First-principles data

Task: estimate the r2SCAN on HSE06 geometries result for oxygen substituting for nitrogen next to a gallium monovacancy (O_N–V_Ga) in wurtzite GaN [P6₃mc, hexagonal] (charge -1, spin 1/2, about C1 symmetry, nucleus: Ga with 4 N at 1.95 to 1.96 Å, 3.49 Å from the atom with the most spin).
Answer: ⁶⁹Ga quadrupolar coupling constant C_Q 2.27 MHz and spin-up minus spin-down electron count in the atom's Voronoi cell -0.002 electrons

Q: What does HSE06 give for rhodium substituting for gallium (Rh_Ga) in monoclinic ZnGaInO₄ [P2/m, monoclinic] (Ga and Zn ordered in rows, charge +1, spin 1/2, about Cs symmetry, nucleus: Ga with 4 O at 1.88 to 1.91 Å, 3.15 Å from the atom with the most spin) (remark: the sign means little, as η is near 1)?
A: The ⁶⁹Ga quadrupolar coupling constant C_Q is 8.08 MHz and the nuclear quadrupole coupling asymmetry η is 0.94.

Q: What does DD-PBE0 on HSE06 geometries give for a gallium monovacancy (V_Ga) in monoclinic Ga₂O₃ (charge -1, spin 1, on the Ga site with 4 O at a mean 1.84 Å, about C2h symmetry, nucleus: Ga with 6 O at 1.92 to 2.09 Å, 1.97 Å from the atom with the most spin, mean of 4 alike)?
A: The ⁶⁹Ga quadrupolar coupling constant C_Q is 12.2 MHz and the spin-up minus spin-down electron count in the atom's Voronoi cell is -0.006 electrons.